{"formula": "Fe9Ti2Zr", "sg": "R-3m, No. 166", "xc": "r2SCAN", "magnetic moment [μB/atom]": 1.46}
{"formula": "La2Zr2O7", "sg": "Fd-3m", "xc": "Boltzmann equation in r2SCAN", "share of the lattice thermal conductivity that is tunnelling between modes at 300 K by the Boltzmann equation in r2SCAN [%]": 23.90, "ratio of the best direction's lattice thermal conductivity to the worst's at 300 K by the Boltzmann equation in r2SCAN": 1.00, "lattice thermal conductivity in its worst direction at 300 K by the Boltzmann equation in r2SCAN [W/(m K)]": 2.34, "mean width of the phonons, as a share of their frequency, at 300 K by the Boltzmann equation in r2SCAN [%]": 4.55, "mean lattice thermal conductivity in r2SCAN at 300 K [W/(m K)]": 2.34, "measured": "thermal conductivity = 1.56 W/(m K) (pyrochlore)"}